DFT results

Compound, Symmetry, Case, Theory, Remark, Result
VTaO4, Cmc2_1, using the ScTaO4 cell parameters, DFT (PBEsol), -, average nearest-neighbour interatomic distance 1.896 Å; average distance from the V site to its 7 nearest neighbors 2.279 Å
NbWS2Se2, P-6m2, using the ReWS2Se2 cell parameters, PBE+D3(BJ), -, average nearest-neighbour interatomic distance 2.485 Å; average distance from the Nb site to its 6 nearest neighbors 2.563 Å
Ga12P6As3BiSb2, P1, using the In12P6As3BiSb2 cell parameters, DFT (PBEsol), -, average nearest-neighbour interatomic distance 2.568 Å; average distance from the Ga site to its 4 nearest neighbors 2.647 Å
Ga2AlP2Sb, P3m1, on the lattice of Ga2AlP2As, DFT (PBEsol), -, average nearest-neighbour interatomic distance 2.338 Å; average distance from the Sb site to its 4 nearest neighbors 2.509 Å
Na3AsSe4, P-42_1c, "(001) plane strained biaxially by +2.25%, remaining dimensions unchanged", DFT (PBEsol), -, average nearest-neighbour interatomic distance 2.599 Å; shortest bond length from Na to its first coordination sphere 3.006 Å; maximum first-shell bond length around sodium 3.807 Å
EuRh2As2, I4/mmm, using the EuFe2As2 cell parameters, DFT (PBE), -, average nearest-neighbour interatomic distance 2.570 Å; average distance from the Rh site to its 4 nearest neighbors 2.441 Å
titanium diselenide, -, "two-dimensional (2D) nanosheet, using the TaSe2 cell parameters", DFT (PBEsol), -, average nearest-neighbour interatomic distance 2.529 Å; separation of the outermost nuclei along the surface normal 3.135 Å; average distance from the Ti site to its 6 nearest neighbors 2.529 Å
scandium monosulfide, Fm-3m, using the SmS cell parameters, DFT (PBEsol), -, average nearest-neighbour interatomic distance 2.844 Å; average distance from the Sc site to its 6 nearest neighbors 2.844 Å
ordered Cd0.5Hg0.5Te, R3m, "-1.5% strain along [1-100], no Poisson relaxation", DFT (PBEsol), -, average nearest-neighbour interatomic distance 2.800 Å; shortest bond length from Hg to its first coordination sphere 2.803 Å; maximum first-shell bond length around mercury 2.813 Å
InSb, P63mc, on the lattice of GaSb, DFT (PBE), -, average nearest-neighbour interatomic distance 2.690 Å; average distance from the In site to its 4 nearest neighbors 2.691 Å
palladium monogermanide, Pnma, using the NiGe cell parameters, DFT (PBEsol), -, average nearest-neighbour interatomic distance 2.387 Å; average distance from the Pd site to its 10 nearest neighbors 2.549 Å
B-niobia, -, -, DFT (PBE), doubtful, average nearest-neighbour interatomic distance 1.850 Å
Li2BaTa2O7, I4/mmm, on the lattice of Li2SrTa2O7, DFT (PBEsol), -, average nearest-neighbour interatomic distance 2.036 Å; average distance from the Ba site to its 12 nearest neighbors 2.797 Å
K6Si2O7, P2_1/c, "+2.4% strain along [010], no Poisson relaxation", r2SCAN meta-GGA, -, average nearest-neighbour interatomic distance 2.066 Å; shortest bond length from Si to its first coordination sphere 1.627 Å; maximum first-shell bond length around silicon 1.690 Å
BaPbZr2O6, I4mm, "+1% strain along [100], no Poisson relaxation", DFT (PBEsol), -, average nearest-neighbour interatomic distance 2.189 Å; shortest bond length from Ba to its first coordination sphere 2.873 Å; maximum first-shell bond length around barium 3.079 Å
ordered Sn0.2Si0.8C, I-4m2, "(100) plane strained biaxially by +1.5%, remaining dimensions unchanged", DFT (PBE), -, average nearest-neighbour interatomic distance 1.949 Å; shortest bond length from Sn to its first coordination sphere 2.154 Å; maximum first-shell bond length around tin 2.160 Å
PbMn3V4O12, Im-3, using the CaMn3V4O12 cell parameters, DFT (PBE), -, average nearest-neighbour interatomic distance 1.998 Å; average distance from the Pb site to its 12 nearest neighbors 2.684 Å
Hf4Pt7Ge6, Im-3m, using the Hf4Co7Ge6 cell parameters, DFT (PBE), -, average nearest-neighbour interatomic distance 2.513 Å; average distance from the Pt site to its first coordination shell 2.467 Å
FePdNi6, P4/mmm, "+4.5% biaxial strain in the (001) plane, other dimensions held", DFT (PBEsol), -, average nearest-neighbour interatomic distance 2.528 Å; shortest bond length from Ni to its first coordination sphere 2.500 Å; maximum first-shell bond length around nickel 2.617 Å
Ca3NAs, Pnma, "(010) plane strained biaxially by +1.5%, remaining dimensions unchanged", DFT (PBEsol), -, average nearest-neighbour interatomic distance 2.529 Å; shortest bond length from Ca to its first coordination sphere 2.378 Å; maximum first-shell bond length around calcium 2.411 Å
Sr2CuTl2O6, Cmce, "-2.4% strain along [010], no Poisson relaxation", DFT (PBEsol), -, average nearest-neighbour interatomic distance 2.095 Å; shortest bond length from Tl to its first coordination sphere 2.032 Å; maximum first-shell bond length around thallium 2.103 Å
SnCdS2, Cm, using the SnZnS2 cell parameters, PBE+D3(BJ), -, average nearest-neighbour interatomic distance 2.503 Å; average distance from the Cd site to its 3 nearest neighbors 2.559 Å
WTi4C5, R-3m, "(0001) plane strained biaxially by -2.25%, remaining dimensions unchanged", DFT (PBEsol), -, average nearest-neighbour interatomic distance 2.114 Å; shortest bond length from W to its first coordination sphere 2.133 Å; maximum first-shell bond length around tungsten 2.133 Å
AuCu3Sn4, P2/m, "(001) plane strained biaxially by +1.5%, remaining dimensions unchanged", DFT (PBEsol), -, average nearest-neighbour interatomic distance 2.645 Å; shortest bond length from Au to its first coordination sphere 2.598 Å; maximum first-shell bond length around gold 2.837 Å